Relaxed structures from a DFT study of Sb at the coincidence interface of Mo(110) with Ti-terminated TiN(111)

They can include metastable forms and reference structures, such as a clean host or a free molecule. Learned potentials proposed many of the starting structures, and made any amorphous part.

A periodic cell (Mo83N39SbTi52), relaxed in r2SCAN with the first 40 atoms held:
175
Lattice="7.2762 2.5725 0 -1.819 12.8626 0 1.4082 1.3979 23.1221" pbc="T T T"
N 3.259 3.461 18.85
N 6.189 3.461 18.849
N 0.016 13.747 18.849
N 1.681 6.017 18.855
N 4.643 6.024 18.851
N 7.595 6.029 18.851
N 3.031 8.578 18.867
N 5.992 8.583 18.862
N 7.358 11.148 18.868
N 1.496 11.155 18.86
N 4.421 11.15 18.865
N 2.935 13.741 18.851
N 5.852 13.734 18.855
Ti 1.846 2.611 20.042
Ti 4.768 2.605 20.049
Ti 3.209 5.189 20.025
Ti 6.176 5.189 20.032
Ti 1.546 7.737 20.031
Ti 4.521 7.745 20.024
Ti 7.502 7.755 20.022
Ti 2.92 10.304 20.05
Ti 5.861 10.306 20.041
Ti -0.001 10.304 20.053
Ti 1.472 12.885 20.053
Ti 4.369 12.88 20.054
Ti 5.852 15.462 20.052
Mo 3.229 3.897 22.427
Mo 5.931 3.897 22.409
Mo 2.426 6.517 22.389
Mo 5.132 6.501 22.402
Mo 7.82 6.482 22.423
Mo 1.534 9.121 22.399
Mo 4.26 9.118 22.399
Mo 6.982 9.105 22.392
Mo 0.562 11.66 22.371
Mo 3.323 11.675 22.378
Mo 6.073 11.687 22.39
Mo -0.437 14.193 22.389
Mo 2.311 14.204 22.375
Mo 5.072 14.217 22.37
Mo 0.955 1.245 1.495
Mo 0.057 3.826 1.518
Mo 2.777 3.823 1.516
Mo 5.501 3.822 1.499
Mo 1.897 6.397 1.504
Mo 4.616 6.399 1.522
Mo 0.981 8.977 1.473
Mo 3.715 8.975 1.477
Mo 6.447 8.972 1.493
Mo 0.055 11.545 1.463
Mo 2.787 11.549 1.465
Mo 5.521 11.552 1.463
Mo 1.866 14.11 1.481
Mo 4.597 14.114 1.474
Mo 1.881 2.544 3.717
Mo 4.607 2.539 3.719
Mo 0.97 5.117 3.722
Mo 3.701 5.114 3.722
Mo 6.432 5.113 3.724
Mo 0.061 7.686 3.699
Mo 2.786 7.692 3.714
Mo 5.515 7.688 3.714
Mo -0.845 10.26 3.702
Mo 1.885 10.26 3.696
Mo 4.614 10.26 3.7
Mo 0.967 12.834 3.704
Mo 3.7 12.834 3.696
Mo 5.515 15.409 3.702
Mo 0.06 3.834 5.948
Mo 1.882 6.405 5.942
Mo 4.611 6.405 5.948
Mo 0.972 8.981 5.93
Mo 3.706 8.974 5.931
Mo 0.061 11.555 5.928
Mo 2.794 11.553 5.92
Mo 5.523 11.55 5.922
Mo 1.885 14.131 5.938
Mo 4.616 14.128 5.935
Mo 0.982 1.252 5.964
Mo 2.786 3.834 5.954
Mo 5.522 3.834 5.954
Mo 6.426 8.985 5.95
Mo 0.057 7.685 8.133
Mo 1.876 10.247 8.107
Mo -0.829 10.266 8.148
Mo 3.74 12.88 8.111
Mo 1.877 2.556 8.177
Mo 4.622 2.569 8.174
Mo 0.961 5.113 8.18
Mo 3.694 5.117 8.183
Mo 6.429 5.12 8.188
Mo 2.777 7.681 8.152
Mo 5.513 7.683 8.162
Mo 4.597 10.267 8.153
Mo 0.999 12.846 8.17
Mo 5.529 15.427 8.175
Mo 1.006 1.275 10.403
Mo 2.767 3.83 10.402
Mo 5.537 3.838 10.408
Mo 1.815 6.365 10.385
Mo 4.55 6.362 10.387
Mo 7.293 6.379 10.399
Mo 3.686 8.899 10.382
Mo 6.391 8.947 10.384
Mo 0.952 8.974 10.391
Mo 0.065 11.594 10.353
Sb 2.844 11.617 10.431
Mo 5.623 11.567 10.362
Mo 1.908 14.225 10.374
Mo 4.687 14.156 10.383
Ti 1.805 2.6 12.729
Ti 4.705 2.591 12.727
Ti 0.346 5.176 12.737
Ti 3.274 5.176 12.732
Ti 6.185 5.171 12.728
Ti 4.675 7.742 12.748
Ti 1.41 12.878 12.724
Ti 5.786 15.456 12.736
Ti 1.703 7.737 12.764
Ti 0.035 10.285 12.774
Ti 3.025 10.262 12.794
Ti 6.002 10.305 12.765
Ti 4.378 12.885 12.771
N 3.256 1.733 13.926
N 1.776 4.324 13.919
N 4.699 4.317 13.923
N 7.615 4.314 13.931
N 0.224 6.896 13.922
N 3.18 6.9 13.916
N 6.123 6.901 13.917
N 1.574 9.454 13.941
N 4.538 9.462 13.932
N 0.01 12.019 13.934
N 2.944 12.021 13.915
N 5.894 12.024 13.947
N 4.363 14.594 13.938
Ti 3.223 3.461 15.13
Ti 6.148 3.455 15.13
Ti 1.704 6.037 15.136
Ti 4.639 6.037 15.131
Ti 7.572 6.037 15.131
Ti 0.139 8.602 15.145
Ti 3.086 8.601 15.147
Ti 6.035 8.612 15.138
Ti 1.521 11.173 15.133
Ti 4.463 11.172 15.143
Ti -0.018 13.743 15.126
Ti 2.911 13.731 15.121
Ti 5.852 13.742 15.14
N 1.793 2.597 16.386
N 4.72 2.594 16.389
N 3.199 5.166 16.385
N 6.137 5.168 16.384
N 1.63 7.738 16.396
N 4.582 7.738 16.389
N 7.53 7.739 16.385
N 0.069 10.311 16.401
N 3.008 10.31 16.4
N 5.955 10.311 16.398
N 1.477 12.883 16.396
N 4.406 12.883 16.398
N 5.828 15.458 16.393
Ti 1.749 4.309 17.649
Ti 3.123 6.871 17.644
Ti 6.076 6.877 17.646
Ti 4.501 9.436 17.649
Ti 7.449 9.439 17.646
Ti 4.692 4.314 17.653
Ti 7.632 4.313 17.654
Ti 1.562 9.438 17.653
Ti 0.047 12.02 17.655
Ti 2.974 12.017 17.653
Ti 5.903 12.011 17.653
Ti 1.47 14.602 17.654
Ti 4.397 14.597 17.656

A periodic cell (Mo83N39SbTi52), relaxed in r2SCAN with the first 40 atoms held:
175
Lattice="7.2762 2.5725 0 -1.819 12.8626 0 1.4082 1.3979 23.1221" pbc="T T T"
N 3.259 3.461 18.85
N 6.189 3.461 18.849
N 0.016 13.747 18.849
N 1.681 6.017 18.855
N 4.643 6.024 18.851
N 7.595 6.029 18.851
N 3.031 8.578 18.867
N 5.992 8.583 18.862
N 7.358 11.148 18.868
N 1.496 11.155 18.86
N 4.421 11.15 18.865
N 2.935 13.741 18.851
N 5.852 13.734 18.855
Ti 1.846 2.611 20.042
Ti 4.768 2.605 20.049
Ti 3.209 5.189 20.025
Ti 6.176 5.189 20.032
Ti 1.546 7.737 20.031
Ti 4.521 7.745 20.024
Ti 7.502 7.755 20.022
Ti 2.92 10.304 20.05
Ti 5.861 10.306 20.041
Ti -0.001 10.304 20.053
Ti 1.472 12.885 20.053
Ti 4.369 12.88 20.054
Ti 5.852 15.462 20.052
Mo 3.229 3.897 22.427
Mo 5.931 3.897 22.409
Mo 2.426 6.517 22.389
Mo 5.132 6.501 22.402
Mo 7.82 6.482 22.423
Mo 1.534 9.121 22.399
Mo 4.26 9.118 22.399
Mo 6.982 9.105 22.392
Mo 0.562 11.66 22.371
Mo 3.323 11.675 22.378
Mo 6.073 11.687 22.39
Mo -0.437 14.193 22.389
Mo 2.311 14.204 22.375
Mo 5.072 14.217 22.37
Mo 0.947 1.244 1.491
Mo 0.053 3.824 1.52
Mo 2.772 3.819 1.518
Mo 5.497 3.823 1.496
Mo 1.891 6.395 1.505
Mo 4.611 6.396 1.52
Mo 0.975 8.976 1.474
Mo 3.71 8.969 1.477
Mo 6.44 8.968 1.491
Mo 0.047 11.541 1.466
Mo 2.783 11.544 1.462
Mo 5.516 11.543 1.46
Mo 1.86 14.107 1.482
Mo 4.591 14.111 1.478
Mo 1.867 2.538 3.716
Mo 4.598 2.538 3.714
Mo 0.959 5.109 3.723
Mo 3.691 5.108 3.725
Mo 6.424 5.102 3.731
Mo 0.053 7.682 3.705
Mo 2.78 7.682 3.712
Mo 5.508 7.682 3.715
Mo -0.857 10.252 3.696
Mo 1.878 10.251 3.692
Mo 4.599 10.26 3.709
Mo 0.958 12.827 3.687
Mo 3.693 12.826 3.69
Mo 5.498 15.4 3.704
Mo 0.955 8.959 5.927
Mo 3.697 8.96 5.929
Mo 6.417 8.964 5.946
Mo 0.033 11.515 5.887
Mo 2.776 11.539 5.935
Mo 5.505 11.533 5.921
Mo 1.891 14.145 5.891
Mo 4.601 14.114 5.93
Mo 0.959 1.255 5.958
Mo 0.036 3.828 5.952
Mo 2.777 3.836 5.955
Mo 5.502 3.832 5.952
Mo 1.866 6.393 5.95
Mo 4.593 6.398 5.956
Mo 1.897 10.195 8.132
Mo -0.848 10.255 8.149
Mo 4.599 10.254 8.139
Mo 3.767 12.822 8.149
Mo 4.593 2.539 8.192
Mo 1.835 2.603 8.188
Mo 0.938 5.111 8.188
Mo 3.682 5.104 8.194
Mo 6.395 5.104 8.201
Mo 0.021 7.681 8.15
Mo 2.753 7.674 8.161
Mo 5.482 7.679 8.179
Sb 0.973 12.846 8.184
Mo 5.448 15.415 8.182
Mo 2.779 11.566 10.342
Mo 1.014 1.264 10.409
Mo 2.755 3.822 10.419
Mo 5.522 3.837 10.427
Mo 1.791 6.352 10.386
Mo 4.527 6.362 10.393
Mo 7.269 6.377 10.413
Mo 0.889 8.947 10.404
Mo 3.614 8.935 10.399
Mo 6.338 8.93 10.389
Mo 0.069 11.523 10.414
Mo 5.463 11.528 10.403
Mo 4.673 14.144 10.394
Mo 1.97 14.167 10.446
Ti 1.807 2.598 12.734
Ti 4.708 2.595 12.74
Ti 0.354 5.175 12.74
Ti 3.281 5.177 12.734
Ti 6.193 5.17 12.727
Ti 4.687 7.747 12.747
Ti 3.04 10.302 12.742
Ti 1.424 12.88 12.745
Ti 5.785 15.449 12.736
Ti 1.721 7.744 12.761
Ti 0.054 10.284 12.777
Ti 6.022 10.303 12.772
Ti 4.367 12.866 12.75
N 3.259 1.737 13.937
N 1.783 4.325 13.924
N 4.701 4.324 13.931
N 7.62 4.312 13.934
N 0.239 6.901 13.92
N 3.19 6.905 13.916
N 6.129 6.904 13.919
N 1.591 9.463 13.93
N 4.549 9.468 13.922
N 0.013 12.018 13.937
N 2.951 12.023 13.93
N 5.897 12.025 13.94
N 4.363 14.591 13.938
Ti 3.225 3.461 15.135
Ti 6.153 3.458 15.131
Ti 1.708 6.043 15.136
Ti 4.645 6.042 15.133
Ti 7.575 6.038 15.132
Ti 0.144 8.605 15.146
Ti 3.096 8.614 15.137
Ti 6.045 8.616 15.141
Ti 1.522 11.168 15.135
Ti 4.468 11.172 15.14
Ti -0.015 13.741 15.132
Ti 2.916 13.74 15.131
Ti 5.852 13.74 15.137
N 1.795 2.598 16.389
N 4.722 2.596 16.392
N 3.202 5.17 16.386
N 6.139 5.17 16.386
N 1.636 7.741 16.393
N 4.585 7.741 16.388
N 7.535 7.741 16.386
N 0.071 10.312 16.402
N 3.012 10.312 16.399
N 5.96 10.312 16.398
N 1.479 12.884 16.398
N 4.41 12.883 16.4
N 5.828 15.458 16.396
Ti 1.749 4.312 17.65
Ti 3.124 6.874 17.643
Ti 6.076 6.879 17.645
Ti 4.504 9.437 17.647
Ti 7.45 9.441 17.646
Ti 4.695 4.313 17.653
Ti 7.634 4.314 17.655
Ti 1.564 9.437 17.65
Ti 0.049 12.02 17.655
Ti 2.974 12.016 17.652
Ti 5.906 12.011 17.652
Ti 1.471 14.602 17.657
Ti 4.399 14.597 17.656

A slab (Mo84N39SbTi52, net moment 7 μB), relaxed in r2SCAN with the first 40 atoms held:
176
Lattice="7.2762 2.5725 0 -1.819 12.8626 0 0 0 33.65" pbc="T T F"
N 1.835 0.884 12.577
N 0.319 3.456 12.578
N 3.259 3.461 12.578
N 6.189 3.461 12.577
N 1.681 6.017 12.583
N 4.643 6.024 12.578
N 0.082 8.575 12.595
N 3.031 8.578 12.595
N 5.992 8.583 12.59
N -1.424 11.161 12.583
N 1.496 11.155 12.588
N 4.421 11.15 12.592
N 2.935 13.741 12.579
Ti 1.846 2.611 13.77
Ti 4.768 2.605 13.777
Ti 0.226 5.182 13.75
Ti 3.209 5.189 13.752
Ti 6.176 5.189 13.76
Ti 1.546 7.737 13.759
Ti 4.521 7.745 13.751
Ti -0.001 10.304 13.781
Ti 2.92 10.304 13.777
Ti 5.861 10.306 13.769
Ti -1.424 12.889 13.78
Ti 1.472 12.885 13.781
Ti 4.369 12.88 13.781
Mo 1.382 1.33 16.116
Mo 5.931 3.897 16.137
Mo -0.294 6.532 16.12
Mo 2.426 6.517 16.117
Mo 5.132 6.501 16.129
Mo -1.203 9.114 16.118
Mo 1.534 9.121 16.127
Mo 4.26 9.118 16.127
Mo 0.562 11.66 16.099
Mo 3.323 11.675 16.106
Mo 2.311 14.204 16.103
Mo 5.072 14.217 16.098
Mo 0.544 3.909 16.151
Mo 3.229 3.897 16.155
Sb -0.864 11.483 4.323
Ti 1.79 2.612 6.494
Ti 4.726 2.603 6.494
Ti 0.248 5.182 6.503
Ti 3.192 5.177 6.497
Ti 6.127 5.182 6.507
Ti 1.652 7.745 6.507
Ti 4.593 7.748 6.498
Ti 0.122 10.303 6.532
Ti 3.046 10.316 6.497
Ti 5.992 10.319 6.495
Ti -1.438 12.917 6.529
Ti 1.474 12.873 6.465
Ti 4.449 12.903 6.474
N 3.276 1.738 7.621
N 0.34 1.777 7.648
N 1.74 4.319 7.635
N 4.679 4.316 7.636
N 0.197 6.888 7.642
N 3.14 6.888 7.638
N 6.079 6.892 7.641
N 4.535 9.461 7.633
N 2.979 12.031 7.615
N 5.919 12.029 7.627
N 4.385 14.601 7.628
N 1.62 9.444 7.654
N 0.052 12.03 7.663
Ti 3.229 3.458 8.848
Ti 4.472 11.175 8.847
Ti 2.937 13.737 8.842
Ti 1.824 0.897 8.859
Ti 0.289 3.46 8.855
Ti 6.165 3.458 8.859
Ti 1.685 6.031 8.856
Ti 4.625 6.029 8.855
Ti 0.137 8.598 8.862
Ti 3.079 8.597 8.857
Ti 6.019 8.604 8.857
Ti -1.408 11.167 8.854
Ti 1.552 11.167 8.861
N 1.79 2.601 10.116
N 4.723 2.596 10.112
N 0.242 5.171 10.117
N 3.187 5.168 10.114
N 6.127 5.172 10.116
N 1.627 7.738 10.121
N 4.574 7.737 10.118
N 0.08 10.311 10.121
N 3.02 10.31 10.123
N 5.956 10.313 10.119
N -1.441 12.889 10.118
N 1.489 12.886 10.115
N 4.417 12.884 10.117
Ti 0.354 1.742 11.388
Ti 3.29 1.74 11.383
Ti 1.745 4.309 11.38
Ti 4.69 4.312 11.382
Ti 0.169 6.87 11.377
Ti 3.119 6.873 11.377
Ti 6.07 6.879 11.378
Ti 1.561 9.44 11.382
Ti 4.5 9.442 11.377
Ti 0.049 12.023 11.38
Ti 2.976 12.021 11.381
Ti 5.905 12.015 11.38
Ti 4.399 14.6 11.383
Mo 2.362 2.641 18.342
Mo 5.093 2.641 18.331
Mo 0.579 7.797 18.343
Mo -0.346 10.374 18.319
Mo 2.39 10.374 18.323
Mo 5.124 10.371 18.331
Mo -1.272 12.935 18.322
Mo 1.461 12.94 18.317
Mo 4.195 12.944 18.316
Mo -0.367 2.645 18.351
Mo 1.465 5.224 18.371
Mo 4.184 5.221 18.363
Mo 3.304 7.796 18.357
Mo 6.023 7.797 18.369
Mo 1.463 1.359 20.56
Mo 0.561 3.932 20.572
Mo 3.287 3.93 20.569
Mo 6.012 3.931 20.565
Mo -0.352 6.513 20.569
Mo 2.378 6.511 20.572
Mo 5.108 6.507 20.573
Mo -1.256 9.084 20.556
Mo 1.471 9.085 20.56
Mo 4.197 9.086 20.565
Mo 0.56 11.653 20.552
Mo 3.291 11.654 20.553
Mo 2.373 14.223 20.556
Mo 5.105 14.224 20.553
Mo -0.35 2.649 22.801
Mo 2.379 2.649 22.799
Mo 5.108 2.648 22.796
Mo 1.469 5.223 22.801
Mo 4.198 5.223 22.802
Mo 0.559 7.796 22.798
Mo 3.288 7.796 22.799
Mo 6.017 7.796 22.8
Mo -0.351 10.368 22.791
Mo 2.378 10.368 22.793
Mo 5.106 10.369 22.796
Mo -1.259 12.938 22.794
Mo 1.469 12.938 22.792
Mo 4.197 12.939 22.791
Mo 1.47 1.362 25.035
Mo 0.56 3.935 25.041
Mo 3.29 3.934 25.039
Mo 6.019 3.934 25.037
Mo -0.352 6.51 25.04
Mo 2.378 6.509 25.041
Mo 5.107 6.508 25.041
Mo -1.261 9.083 25.035
Mo 1.467 9.084 25.036
Mo 4.195 9.084 25.038
Mo 0.559 11.654 25.032
Mo 3.287 11.655 25.033
Mo 2.379 14.225 25.034
Mo 5.108 14.226 25.033
Mo -0.346 2.65 27.163
Mo 2.382 2.649 27.163
Mo 5.11 2.649 27.162
Mo 1.471 5.224 27.163
Mo 4.201 5.223 27.163
Mo 0.556 7.796 27.162
Mo 3.286 7.796 27.162
Mo 6.016 7.796 27.163
Mo -0.353 10.368 27.161
Mo 2.375 10.369 27.161
Mo 5.103 10.369 27.162
Mo -1.258 12.939 27.161
Mo 1.469 12.939 27.161
Mo 4.196 12.94 27.161

A slab (Mo84N39SbTi52, net moment 7 μB), relaxed in r2SCAN with the first 40 atoms held:
176
Lattice="7.2762 2.5725 0 -1.819 12.8626 0 0 0 33.65" pbc="T T F"
N 1.835 0.884 12.577
N 0.319 3.456 12.578
N 3.259 3.461 12.578
N 6.189 3.461 12.577
N 1.681 6.017 12.583
N 4.643 6.024 12.578
N 0.082 8.575 12.595
N 3.031 8.578 12.595
N 5.992 8.583 12.59
N -1.424 11.161 12.583
N 1.496 11.155 12.588
N 4.421 11.15 12.592
N 2.935 13.741 12.579
Ti 1.846 2.611 13.77
Ti 4.768 2.605 13.777
Ti 0.226 5.182 13.75
Ti 3.209 5.189 13.752
Ti 6.176 5.189 13.76
Ti 1.546 7.737 13.759
Ti 4.521 7.745 13.751
Ti -0.001 10.304 13.781
Ti 2.92 10.304 13.777
Ti 5.861 10.306 13.769
Ti -1.424 12.889 13.78
Ti 1.472 12.885 13.781
Ti 4.369 12.88 13.781
Mo 1.382 1.33 16.116
Mo 5.931 3.897 16.137
Mo -0.294 6.532 16.12
Mo 2.426 6.517 16.117
Mo 5.132 6.501 16.129
Mo -1.203 9.114 16.118
Mo 1.534 9.121 16.127
Mo 4.26 9.118 16.127
Mo 0.562 11.66 16.099
Mo 3.323 11.675 16.106
Mo 2.311 14.204 16.103
Mo 5.072 14.217 16.098
Mo 0.544 3.909 16.151
Mo 3.229 3.897 16.155
Sb 5.012 11.488 4.324
Ti 1.793 2.604 6.498
Ti 4.726 2.609 6.508
Ti 0.258 5.172 6.506
Ti 3.199 5.173 6.498
Ti 6.129 5.181 6.503
Ti 1.65 7.744 6.494
Ti 4.599 7.747 6.493
Ti 0.07 10.302 6.465
Ti 3.048 10.333 6.474
Ti 6.001 10.305 6.531
Ti -1.432 12.901 6.494
Ti 1.504 12.894 6.494
Ti 4.434 12.918 6.531
N 0.341 1.746 7.637
N 3.276 1.742 7.639
N 1.745 4.317 7.637
N 4.682 4.32 7.641
N 3.141 6.891 7.63
N 6.079 6.89 7.64
N 1.579 9.458 7.614
N 4.522 9.459 7.623
N 0.053 12.026 7.623
N 2.982 12.026 7.63
N 0.225 6.873 7.651
N 5.927 12.029 7.664
N 4.394 14.638 7.652
Ti 3.075 8.605 8.844
Ti 1.533 11.162 8.842
Ti 1.825 0.884 8.851
Ti 0.292 3.461 8.855
Ti 3.229 3.457 8.856
Ti 6.165 3.459 8.857
Ti 1.686 6.028 8.854
Ti 4.626 6.035 8.854
Ti 0.152 8.595 8.861
Ti 6.018 8.601 8.859
Ti -1.4 11.184 8.861
Ti 4.466 11.165 8.855
Ti 2.94 13.745 8.861
N 1.789 2.599 10.115
N 4.723 2.6 10.119
N 0.244 5.168 10.116
N 3.189 5.168 10.116
N 6.128 5.175 10.116
N 1.628 7.739 10.119
N 4.57 7.742 10.114
N 0.078 10.31 10.118
N 3.012 10.309 10.118
N 5.958 10.31 10.12
N -1.439 12.89 10.12
N 1.49 12.883 10.115
N 4.421 12.885 10.121
Ti 0.355 1.741 11.386
Ti 3.289 1.741 11.386
Ti 1.746 4.31 11.382
Ti 4.69 4.315 11.385
Ti 0.168 6.868 11.379
Ti 3.117 6.876 11.373
Ti 6.071 6.879 11.377
Ti 1.561 9.441 11.379
Ti 4.5 9.439 11.377
Ti 0.052 12.022 11.38
Ti 2.976 12.02 11.38
Ti 5.904 12.015 11.378
Ti 4.399 14.601 11.387
Mo 2.362 2.641 18.341
Mo 5.092 2.641 18.331
Mo 0.578 7.797 18.343
Mo -0.346 10.374 18.319
Mo 2.39 10.373 18.323
Mo 5.124 10.371 18.331
Mo -1.272 12.935 18.322
Mo 1.461 12.94 18.317
Mo 4.195 12.944 18.316
Mo -0.368 2.645 18.351
Mo 1.465 5.223 18.371
Mo 4.184 5.221 18.363
Mo 3.304 7.796 18.357
Mo 6.023 7.797 18.369
Mo 1.462 1.359 20.56
Mo 0.56 3.931 20.572
Mo 3.287 3.93 20.569
Mo 6.012 3.93 20.565
Mo -0.352 6.513 20.569
Mo 2.378 6.51 20.572
Mo 5.108 6.507 20.573
Mo -1.256 9.083 20.556
Mo 1.47 9.085 20.56
Mo 4.196 9.086 20.565
Mo 0.56 11.652 20.552
Mo 3.291 11.654 20.553
Mo 2.373 14.222 20.556
Mo 5.105 14.223 20.553
Mo -0.35 2.649 22.802
Mo 2.379 2.648 22.799
Mo 5.108 2.648 22.796
Mo 1.469 5.222 22.801
Mo 4.197 5.222 22.802
Mo 0.559 7.796 22.798
Mo 3.288 7.796 22.799
Mo 6.016 7.795 22.8
Mo -0.352 10.367 22.791
Mo 2.377 10.368 22.793
Mo 5.106 10.368 22.796
Mo -1.26 12.937 22.794
Mo 1.468 12.938 22.792
Mo 4.196 12.939 22.791
Mo 1.47 1.361 25.036
Mo 0.56 3.934 25.041
Mo 3.289 3.933 25.039
Mo 6.018 3.933 25.038
Mo -0.352 6.509 25.04
Mo 2.377 6.508 25.041
Mo 5.106 6.507 25.041
Mo -1.262 9.083 25.035
Mo 1.466 9.083 25.036
Mo 4.195 9.083 25.038
Mo 0.559 11.654 25.032
Mo 3.287 11.655 25.033
Mo 2.379 14.224 25.034
Mo 5.107 14.225 25.033
Mo -0.347 2.649 27.163
Mo 2.382 2.648 27.163
Mo 5.11 2.648 27.162
Mo 1.47 5.223 27.163
Mo 4.2 5.222 27.163
Mo 0.556 7.795 27.162
Mo 3.285 7.795 27.162
Mo 6.015 7.795 27.163
Mo -0.354 10.367 27.161
Mo 2.374 10.368 27.161
Mo 5.103 10.368 27.162
Mo -1.258 12.938 27.161
Mo 1.469 12.938 27.161
Mo 4.195 12.939 27.161

A slab (Mo83N39SbTi52, net moment 8.1 μB), relaxed in r2SCAN with the first 40 atoms held:
175
Lattice="7.2762 2.5725 0 -1.819 12.8626 0 0 0 33.65" pbc="T T F"
N 1.835 0.884 12.577
N 0.319 3.456 12.578
N 3.259 3.461 12.578
N 6.189 3.461 12.577
N 1.681 6.017 12.583
N 4.643 6.024 12.578
N 0.082 8.575 12.595
N 3.031 8.578 12.595
N 5.992 8.583 12.59
N -1.424 11.161 12.583
N 1.496 11.155 12.588
N 4.421 11.15 12.592
N 2.935 13.741 12.579
Ti 1.846 2.611 13.77
Ti 4.768 2.605 13.777
Ti 0.226 5.182 13.75
Ti 3.209 5.189 13.752
Ti 6.176 5.189 13.76
Ti 1.546 7.737 13.759
Ti 4.521 7.745 13.751
Ti -0.001 10.304 13.781
Ti 2.92 10.304 13.777
Ti 5.861 10.306 13.769
Ti -1.424 12.889 13.78
Ti 1.472 12.885 13.781
Ti 4.369 12.88 13.781
Mo 1.382 1.33 16.116
Mo 5.931 3.897 16.137
Mo -0.294 6.532 16.12
Mo 2.426 6.517 16.117
Mo 5.132 6.501 16.129
Mo -1.203 9.114 16.118
Mo 1.534 9.121 16.127
Mo 4.26 9.118 16.127
Mo 0.562 11.66 16.099
Mo 3.323 11.675 16.106
Mo 2.311 14.204 16.103
Mo 5.072 14.217 16.098
Mo 0.544 3.909 16.151
Mo 3.229 3.897 16.155
Ti 1.795 2.604 6.5
Ti 4.732 2.603 6.5
Ti 0.252 5.179 6.499
Ti 3.193 5.178 6.499
Ti 6.132 5.177 6.499
Ti 1.647 7.751 6.5
Ti 4.588 7.751 6.499
Ti 0.105 10.322 6.502
Ti 3.043 10.323 6.502
Ti 5.982 10.323 6.501
Ti -1.427 12.893 6.501
Ti 1.509 12.893 6.501
Ti 4.445 12.894 6.502
N 0.342 1.745 7.635
N 3.278 1.745 7.637
N 1.742 4.319 7.633
N 4.68 4.318 7.634
N 0.195 6.888 7.636
N 3.137 6.89 7.635
N 6.078 6.891 7.634
N 1.591 9.459 7.639
N 4.531 9.46 7.637
N 0.055 12.032 7.64
N 2.991 12.032 7.64
N 5.929 12.031 7.64
N 4.395 14.606 7.638
Ti 1.824 0.884 8.855
Ti 0.289 3.459 8.851
Ti 3.228 3.459 8.852
Ti 6.165 3.458 8.854
Ti 1.683 6.029 8.852
Ti 4.625 6.031 8.851
Ti 0.136 8.598 8.857
Ti 3.076 8.599 8.855
Ti 6.017 8.601 8.854
Ti -1.401 11.171 8.857
Ti 1.536 11.17 8.857
Ti 4.473 11.169 8.858
Ti 2.94 13.745 8.856
N 1.789 2.6 10.114
N 4.723 2.6 10.116
N 0.242 5.168 10.114
N 3.186 5.169 10.113
N 6.127 5.171 10.113
N 1.625 7.738 10.118
N 4.571 7.739 10.115
N 0.079 10.311 10.122
N 3.017 10.31 10.122
N 5.958 10.31 10.121
N -1.441 12.889 10.117
N 1.49 12.887 10.119
N 4.422 12.885 10.121
Ti 0.354 1.742 11.386
Ti 3.289 1.742 11.386
Ti 1.744 4.31 11.38
Ti 4.69 4.313 11.383
Ti 0.168 6.869 11.377
Ti 3.118 6.873 11.375
Ti 6.07 6.878 11.376
Ti 1.562 9.44 11.38
Ti 4.5 9.439 11.379
Ti 0.05 12.024 11.383
Ti 2.976 12.02 11.382
Ti 5.905 12.016 11.381
Ti 4.4 14.601 11.384
Mo 2.363 2.64 18.337
Mo 5.092 2.644 18.333
Mo 0.581 7.795 18.34
Mo -0.346 10.371 18.322
Mo 2.39 10.373 18.323
Mo 5.125 10.37 18.334
Mo -1.271 12.935 18.32
Mo 1.462 12.937 18.319
Mo 4.194 12.945 18.312
Mo -0.366 2.647 18.354
Mo 1.464 5.225 18.374
Mo 4.183 5.222 18.363
Mo 3.304 7.796 18.361
Mo 6.021 7.799 18.366
Mo -1.254 9.086 20.549
Mo 0.563 11.653 20.548
Mo 1.464 1.36 20.558
Mo 0.559 3.928 20.565
Mo 3.284 3.936 20.573
Mo 6.011 3.93 20.561
Mo -0.352 6.512 20.579
Mo 2.378 6.512 20.576
Mo 5.108 6.508 20.576
Mo 1.471 9.083 20.563
Mo 4.197 9.084 20.569
Mo 3.295 11.649 20.556
Mo 2.374 14.223 20.551
Mo 5.105 14.223 20.551
Mo 5.109 2.649 22.789
Mo -0.346 2.657 22.804
Mo 2.383 2.652 22.793
Mo 1.477 5.231 22.809
Mo 4.204 5.223 22.799
Mo 0.554 7.797 22.798
Mo 3.288 7.796 22.798
Mo 6.024 7.795 22.8
Mo -0.354 10.359 22.793
Mo 2.372 10.367 22.79
Mo 5.099 10.36 22.803
Mo -1.259 12.938 22.78
Mo 1.469 12.937 22.785
Mo 4.194 12.936 22.785
Mo 1.477 1.362 25.025
Mo 0.583 3.943 25.035
Mo 3.308 3.933 25.039
Mo 6.038 3.932 25.02
Mo -0.351 6.51 25.045
Mo 2.377 6.504 25.031
Mo 5.106 6.519 25.047
Mo -1.282 9.074 25.03
Mo 1.47 9.073 25.042
Mo 4.197 9.088 25.029
Mo 0.542 11.656 25.015
Mo 3.271 11.656 25.033
Mo 2.38 14.224 25.027
Mo 5.102 14.225 25.022
Mo 4.291 5.173 27.141
Mo 0.469 7.839 27.144
Mo 6.107 7.753 27.146
Mo 2.286 10.418 27.14
Mo -0.3 2.649 27.166
Mo 5.116 2.636 27.172
Mo 2.393 2.665 27.158
Mo 1.489 5.238 27.183
Mo -0.396 10.369 27.165
Mo 5.088 10.354 27.182
Mo -1.256 12.939 27.157
Mo 4.187 12.923 27.156
Mo 1.466 12.952 27.171
Sb 3.288 7.795 27.652
